Simulation summary

tetragonal thorium ruthenium germanide ThRu$_2$Ge$_2$(100) surface (I4/mmm) (film 4.2 angstroms in thickness) was studied in MACE-MPA-0 (machine-learned potential), where its surface energy σ equals 1.45 J/m^2.
Within PBEsol, orthorhombic ordered Hf$_{0.5}$Ti$_{0.5}$O$_2$(100) surface (Pmma) (film 7.8 angstroms in thickness) is found to have a surface energy σ of 0.84 J/m^2.
Within PW91, the (11-20) surface of SiGe (R-3m) (7.9 Å film, hydrogen-capped) is found to have an ionization energy of 4.68 eV.
A sheet of TiAsCl (P3m1) (2 layers) was studied in r2SCAN+rVV10 (remark: doubtful), where its conduction band minimum below the vacuum level equals 4.42 eV.
monoclinic lead tin oxide Pb$_2$SnO$_3$ (P2$_1$/m) was studied in rev-vdW-DF2, where its cell parameter a equals 4.996 Å, its cell length b equals 3.973 Å, its lattice constant c equals 11.88 Å, its mass per unit volume equals 8.183 g cm⁻³, its average nearest-neighbor distance equals 2.265 Å and its β angle of the conventional unit cell equals 90.69 deg.
Within PBEsol, substitutional chlorine on the carbon site (Cl$_{\mathrm{C}}$) in rhombohedral Ca$_2$Si$_3$C (R32) (substituted fraction x = 1/4) (remark: doubtful: it includes the strain energy of another functional's geometry) is found to have a substitutional energy of -1.64 eV.
monoclinic ordered WReS$_2$Te$_{0.5}$Se$_{1.5}$ (Pm) was studied in PBE+D3(BJ) (remark: doubtful: the cell and its end members may not have kept one structure), where its mixing enthalpy with respect to Pm WReS$_2$Se$_2$ and Pm WReS$_2$Te$_2$ equals -0.546 meV per atom.
PdSe2 (Pa-3) was studied in r2SCAN (remark: doubtful: it includes the strain energy of another functional's geometry), where its ΔE$_f$ equals -0.28 eV per atom.